Calculated properties

With DFT (r2SCAN), we obtain for EuBiW2O9 [Pnma] a spin splitting between the valence band edges of 0.01 eV and a fully spin-polarised energy range at the bottom of the conduction band of 3.02 eV.

With r2SCAN+rVV10, we obtain for Cs2KRuCl6 [Fm-3m] a spin splitting between the valence band edges of 0.36 eV and a fully spin-polarised energy range at the bottom of the conduction band of 1.20 eV.

With r2SCAN+U, we obtain for TlGa2NpBr6 [#14] a spin splitting between the valence band edges of 0.50 eV and a fully spin-polarised energy range at the bottom of the conduction band of 0.32 eV.

With r2SCAN+rVV10, we obtain for C10H14CoN2O10P2 [#14] a spin splitting between the valence band edges of 0.77 eV and a fully spin-polarised energy range at the bottom of the conduction band of 0.22 eV.

Calculations on Ca2AlWO6 [#14] with r2SCAN+U yield a spin splitting between the valence band edges of 2.36 eV and a fully spin-polarised energy range at the bottom of the conduction band of 0.45 eV.

With r2SCAN+U, we obtain for Nb3Mo(PO4)6 [#146] a spin splitting between the valence band edges of 1.83 eV and a fully spin-polarised energy range at the bottom of the conduction band of 0.02 eV.

Calculations on LiYbP4O12 [C2/c] with DFT (r2SCAN) yield a spin splitting between the valence band edges of 0.20 eV and a fully spin-polarised energy range at the bottom of the conduction band of 5.58 eV.

Calculations on NaMnCrF6 [#150] with r2SCAN+U yield a spin splitting between the valence band edges of 0.78 eV and a fully spin-polarised energy range at the bottom of the conduction band of 0.19 eV.